At the r2SCAN level, Zr3PtAl3Si2 (space group P-62m) shows an E_form of -0.85 eV per atom. According to r2SCAN, AlFe2Si (space group Pm-3m, No. 221) has an E_form of -0.25 eV per atom. At the r2SCAN level, Ir5Ru3 (space group I-4m2, No. 119) shows an E_form of -0.04 eV per atom. According to r2SCAN, Ca5Pt3 (space group I4/mcm, No. 140) has an E_form of -0.87 eV per atom. At the r2SCAN level, Ac2BaN4Ti (space group Cmcm, No. 63) shows an E_form of -1.36 eV per atom. At the r2SCAN level, Ba3Pt3Sn (space group Cmcm) shows an E_form of -0.83 eV per atom. At the r2SCAN level, Ir19La5P12 (space group P-62m, No. 189) shows an E_form of -0.85 eV per atom. According to r2SCAN+U, Ba3Cr2O9Pu (space group P-3m1, No. 164) has an E_form of -2.84 eV per atom. At the r2SCAN level, As3Ca2 (space group P2/c, No. 13) shows an E_form of -1.04 eV per atom. According to r2SCAN, Ag2In3Sn4 (space group C2/m) has an E_form of 0.07 eV per atom. At the r2SCAN level, Be2F8KMg (space group P-1, No. 2) shows an E_form of -3.20 eV per atom. Experiment gives F2Ge (P212121) a formation enthalpy of -157.35 kcal/mol (298 K). At the r2SCAN+rVV10 level, F2Ge (space group C2/c, No. 15) shows an E_form of -2.18 eV per atom.